Formula; Symmetry; Method; Average distance from the Ge site to its 4 nearest neighbors [Å]
monoclinic ordered AlGeTe₀.₅Se₀.₅; P2/m; r2SCAN+rVV10; 2.442
Ba2GeSe2S2; P21/m; DFT-HSE06; 2.277